Calculated properties

- trigonal CuGaGe3 (#152): DFT (PBEsol) (remark: doubtful) energy of mixing from CuGe4 and CuGa4 in the P3121 structure -4.017 meV/atom